Simulation summary

| formula | system | method | remark | q(E_F = E_VBM), a-In3GaZn2O8 [e] | most stable charge state when E_F lies at the CBM of a-In3GaZn2O8 [e] |
|---|---|---|---|---|---|
| substitutional carbon (C_O) near the interface in an amorphous HfO2-on-In3GaZn2O8 stack, both layers amorphous | z = 2.5 Å into amorphous In3GaZn2O8, with z = 0 at interface 1 | HISS | one site in one model; shallow levels aren't counted; includes a wider rearrangement of the stack; its depth differs with its charge | 6 | 2 |